DFT results

We ran MACE-MPA-0 (machine-learned potential) on Pd2InAl3 (Fmm2) (+1% biaxial strain in the (100) plane) and found that its volume is 17.5 Å³/atom.